Simulation summary

## Sr3SiO5 [I4/mcm], La substituting for Sr (10-fold site), 1 in 12
r²SCAN results
maximum site-projected spin moment: 0.229 μ_B

## vacancy-ordered double perovskite rubidium hexaiodopalladate(IV), (111) surface plane, d<sub>slab</sub> = 12.8 Å
SCAN+rVV10 results
EA: 5.4 eV